Computed values

Cd4ZnSTe4 (Cm) / HSE06 / calculated bandgap energy 1.49 eV
AuGaSn (F-43m, #216) / PBEsol / Θ$_{D}$ (elastic) 139.6 K
Na$_{2}$SnH$_{6}$ (Fm-3m, #225) / r2SCAN+SOC / average electron effective mass 0.33 m₀
BaO (P6$_{3}$/mmc, #194), starting prototype: wurtzite / WC (remark: doubtful: it includes the strain energy of another functional's geometry) / energy difference ΔE vs. the rock salt (B1) structure 30.12 meV per atom
Hg$_{4}$MgZnSe$_{4}$Te$_{2}$ (C222, #21) / r2SCAN / ΔE$_{f}$ -0.51 eV atom⁻¹
InAlTe$_{3}$ (Cc, #9) / DD-r2SCANH / calculated bandgap energy 1.85 eV
NbSe$_{2}$H (R3m, #160) / PET-MAD-S 1.6+D3(BJ) (machine-learned potential) / ΔE$_{f}$ -0.83 eV atom⁻¹
Mo3S3Se2Te (Cm) / SCAN0 / calculated minimum direct band gap 2.652 eV